Calculated properties

The (010) surface of ZnSiAsP (Cc) (ending in SiP over ZnAs, from the bulk band edges) was studied in DFT (r2SCAN), where its electron affinity equals 3.95 eV.

the ideal β-cristobalite SiO2(111) surface (outermost layer half a plane of O, subsurface Si) was studied in DFT (r2SCAN), where its outer atoms move out from slab middle (O) equals -0.37 Å.